Calculated properties

When the reaction MoO2(acac)2 → MoO(acac)2* + O* (MoO2(acac)2 = bis(acetylacetonato)dioxomolybdenum) at a full inhibitor layer of (dimethylamino)trimethylsilane (bound by SiMe3(NMe2) → SiC5H14N* + ½ H2; 2.0 per nm²) on bare W(110) (1.48 nm² cell, gas at 10 Pa) is calculated with transition-state theory on rev-vdW-DF2//r²SCAN+rVV10 (remark: not checked against measurements; the inhibitors move aside, over an unknown barrier; with estimated vibrations), the log10(net TOF / s⁻¹) at 150 °C, without competing reactions is 2.7, the log10(net TOF / s⁻¹) at 250 °C, without competing reactions is 4.0 and the log10(net TOF / s⁻¹) at 350 °C, without competing reactions is 3.2.
When the reaction [C4H9S]* + LaCp3 → C5H5* + [C4H9S]La(C5H5)2 (LaCp3 = tris(cyclopentadienyl)lanthanum) at a full inhibitor layer of butanethiol (bound by BuSH → C4H9S* + ½ H2; 5.6 per nm²), less one molecule per cell, on TiN (100), bare (A = 1.78 nm² per cell) is calculated with r²SCAN+rVV10 (remark: not checked against measurements; in the adsorbed product the ligand only bridges to the surface; other bonds change too; the reference layer relaxed to a lower form), the ΔE_rxn (separated reactants → adsorbed products) is 0.74 eV.
We ran transition-state theory on r²SCAN+rVV10 on the reaction Ru(EtCp)2 → C14H17Ru* + H* (by C-H scission; Ru(EtCp)2 = bis(ethylcyclopentadienyl)ruthenium) at a full inhibitor layer of (dimethylamino)dimethyl(3,3,3-trifluoropropyl)silane (bound by SiMe2(C2H4CF3)(NMe2) → SiC7H15NF3* + ½ H2; 1.9 per nm²), less one molecule per cell, on bare Ru(0001) surface (1.57 nm² supercell, gas pressure 10 Pa) (remark: not checked against measurements; an unconfirmed saddle; assumes that the H is carried off; with estimated vibrations) and found that its log10(net TOF / s⁻¹) at 150 °C, without competing reactions is 4.2, its log10(net TOF / s⁻¹) at 250 °C, without competing reactions is 4.1 and its log10(net TOF / s⁻¹) at 350 °C, without competing reactions is 4.1.
When tricarbonyl(trimethylenemethane)ruthenium adsorbed on a full inhibitor layer of butyl(dimethylamino)dimethylsilane (bound by SiMe2(nBu)(NMe2) → SiC8H20N* + ½ H2; 1.3 per nm²) on bare Cu(111) surface (A = 1.48 nm² per cell) is calculated with transition-state theory on rev-vdW-DF2//r²SCAN+rVV10 (remark: not checked against measurements; with estimated vibrations), the decadic logarithm of the molecular desorption rate constant in s⁻¹ at 150 °C is 12.0.
When the reaction O-H* + MoCl5 → O-MoCl4* + HCl at a full inhibitor layer of benzoic acid (bound by PhCOOH + OH* → C7H5O2* + H2O; 3.4 per nm²) on a-SiO2 with an OH site density of 4.1 sites/nm² (1.45 nm² supercell, gas pressure 10 Pa) is calculated with transition-state theory on r²SCAN+rVV10 (remark: not checked against measurements; a higher saddle may lie on the way; one patch of a glass that a learned potential made; the slab has a lower form; with estimated vibrations), the log10 of the prefactor of the reaction from the adsorbed state in s⁻¹ at 400 °C is 12.2 and the log10 of the first-order rate constant for reaction of the adsorbed species, in s⁻¹, at 400 °C is -10.0.
We ran HSE06-D3(BJ)//r²SCAN+rVV10 on the reaction O-H* + Si(nPr)Cl3 → O-Si(nPr)Cl2* + HCl (Si(nPr)Cl3 = trichloro(propyl)silane) on amorphous HfO2 with 6.7 OH per nm² (1.19 nm² cell) (remark: not checked against measurements; one patch of a glass that a learned potential made; other bonds change too) and found that its ΔE_rxn (separated reactants → adsorbed products) is -1.37 eV, its E(separated products) − E(separated reactants) is -1.05 eV and its by-product desorption energy is 0.33 eV.
We ran rev-vdW-DF2//r²SCAN+rVV10 on the reaction Ru(EtCp)2 → C14H17Ru* + H* (by C-H scission; Ru(EtCp)2 = bis(ethylcyclopentadienyl)ruthenium) at a full inhibitor layer of acetic acid (bound by AcOH + OH* → C2H3O2* + H2O; 4.1 per nm²), less one molecule per cell, on amorphous MoO3 surface bearing 4.1 OH groups per square nanometer, a model of the native oxide on Mo metal (A = 1.46 nm² per cell) (remark: not checked against measurements; a structure isn't fully relaxed; one patch of a glass that a learned potential made; the reference layer relaxed to a lower form) and found that its ΔE_rxn (separated reactants → adsorbed products) is -0.10 eV.
When the reaction Ge2H6 → GeH2(GeH3)* + H* (opening one of the surface's Si-Si bonds) on H/Si(110) (1 H on each first-layer Si) (1.25 nm² supercell, gas pressure 10 Pa) is calculated with transition-state theory on optB88-vdW//r²SCAN+rVV10 (remark: r2SCAN+rVV10 missed its lab check on sticking probabilities; a higher saddle may lie on the way; other bonds change too), the kB T² d ln k/dT for the reaction from the adsorbed state at 250 °C is 2.27 eV, the log10 of the first-order rate constant for reaction of the adsorbed species, in s⁻¹, at 250 °C is -9.9, the log10 of the reverse rate constant in s⁻¹ at 250 °C is -0.5 and the log10 of the forward rate per site in s⁻¹ at 250 °C, ignoring the reverse reaction is -18.6.
When a full inhibitor layer of aniline (bound by aniline + OH* → C6H6N* + H2O) on GaN(0001) with 0.75 ML OH + 0.25 ML H2O on the surface Ga atoms (A = 1.05 nm², θ = 2.9 molecules nm⁻²) is calculated with optB88-vdW//r²SCAN+rVV10 (remark: r2SCAN+rVV10 missed its lab check on layers' densities and losses; sensitive to the site; some protons have moved; the slab has a lower form; this layer may not form), the reaction energy per molecule, averaged over the layer is -0.04 eV.
When an inhibitor layer of (dimethylamino)trimethylsilane (bound by SiMe3(NMe2) → SiC5H14N* + ½ H2) on bare Ir(111) surface (A = 1.59 nm² per cell) is calculated with r²SCAN+rVV10 (remark: this method missed its lab check on layers' densities and losses), the coverage-dependent reaction energy per added molecule (0 to 0.6 molecules per nm²) is -1.41 eV.
We ran r²SCAN+rVV10 on the reaction [C12H28NSi]* + Mo(CO)6 → [C12H28NSi]Mo(CO)5* + CO at a full inhibitor layer of (dimethylamino)dimethyl(octyl)silane (bound by SiMe2(nOct)(NMe2) → SiC12H28N* + ½ H2; 2.6 per nm²) on bare Mo(110) surface (A = 1.54 nm² per cell) (remark: not checked against measurements) and found that its ΔE_rxn (separated reactants → adsorbed products) is 0.34 eV and its E(separated products) − E(separated reactants) is 0.51 eV.
When HfCl4 adsorbed on a full inhibitor layer of pyridine (bound by pyridine → pyridine*; 1.9 per nm²), less one molecule per cell, on disordered RuO2 layer on Ru(0001), with 3.8 OH per nm² (a model of ruthenium's native oxide) (1.57 nm² cell) is calculated with transition-state theory on optB88-vdW//r²SCAN+rVV10 (remark: not checked against measurements; a better pose may have been missed; its electronic state is in doubt; one patch of a glass that a learned potential made; with estimated vibrations), the Arrhenius Ea for molecular desorption at 250 °C is 2.47 eV, the decadic logarithm of the molecular desorption rate constant in s⁻¹ at 150 °C is -10.8, the decadic logarithm of the molecular desorption rate constant in s⁻¹ at 250 °C is -5.1 and the decadic logarithm of the molecular desorption rate constant in s⁻¹ at 350 °C is -1.3.
We ran rev-vdW-DF2//r²SCAN+rVV10 on the reaction MoF5* + H2 → MoHF4* + HF on amorphous WO3 with 4.1 OH per nm² (a model of tungsten's native oxide), carrying the product of MoF6 → MoF5* + F* (1.46 nm² cell) (remark: not checked against measurements; a higher saddle may lie on the way; an unconfirmed saddle; one patch of a glass that a learned potential made; the precursor's own reaction is doubtful) and found that its activation barrier from the adsorbed state is 1.64 eV and its TS energy relative to separated reactants is 1.54 eV.
When the initial uptake of HfCl4 with no inhibitor on bare Cu(111) relative to amorphous HfO2 carrying F at 6.7 nm⁻² (precursor pressure of 10 Pa) is calculated with transition-state theory on r²SCAN+rVV10 (no better than guessing on published processes) (remark: this method missed its lab check on sticking probabilities; first steps on ideal surfaces, not a film's selectivity; one patch of a glass that a learned potential made; the limits are for a further step that takes 1 s or no time; the slab has a lower form; this approach missed its lab check on selectivity; uptake on fluorinated HfO2 may be too high), the lower limit of the log₁₀ uptake-rate ratio, Cu(111) to fluorinated HfO2, at 150 °C is -3.0, the lower limit of the log₁₀ uptake-rate ratio, Cu(111) to fluorinated HfO2, at 250 °C is -5.5, the lower limit of the log₁₀ uptake-rate ratio, Cu(111) to fluorinated HfO2, at 350 °C is -7.2, the upper bound of lg(r(Cu(111))/r(F-terminated HfO2)) at T = 150 °C is 0.0, the upper bound of lg(r(Cu(111))/r(F-terminated HfO2)) at T = 250 °C is 0.0 and the upper bound of lg(r(Cu(111))/r(F-terminated HfO2)) at T = 350 °C is 2.5.
When the reaction Mo(PhEt)(PhEt·H)* + H2 → Mo(PhEt·H)(H2)* + PhEt on product state of O-H* + Mo(PhEt)2 → O-Mo(PhEt)(PhEt·H)* on a-Al2O3 at 7.2 OH nm⁻² (2.22 nm² supercell, gas pressure 10 Pa) is calculated with transition-state theory on HSE06-D3(BJ)//r²SCAN+rVV10 (remark: not checked against measurements; a lower path may exist; one patch of a glass that a learned potential made; the adsorbed product is no minimum; the slab has a lower form; with estimated vibrations), the log10(net TOF / s⁻¹) at 150 °C, without competing reactions is -16.0, the log10(net TOF / s⁻¹) at 250 °C, without competing reactions is -11.3, the log10(net TOF / s⁻¹) at 350 °C, without competing reactions is -8.2 and the log10(net TOF / s⁻¹) at 450 °C, without competing reactions is -5.9.
When the reaction RuCpEt(CO)2 → Ru(C5H5)Et(CO)* + CO (RuCpEt(CO)2 = dicarbonyl(cyclopentadienyl)(ethyl)ruthenium) on model of the native oxide film on cobalt, wurtzite CoO(0001) with bridging OH at a surface density of 5.7 nm⁻² (1.40 nm² supercell, gas pressure 10 Pa) is calculated with transition-state theory on r²SCAN+rVV10 (remark: this method missed its lab check on sticking probabilities; a higher saddle may lie on the way; with estimated vibrations), the log10 of the prefactor of the reaction from the adsorbed state in s⁻¹ at 250 °C is 11.9 and the log10 of the first-order rate constant for reaction of the adsorbed species, in s⁻¹, at 250 °C is -4.8.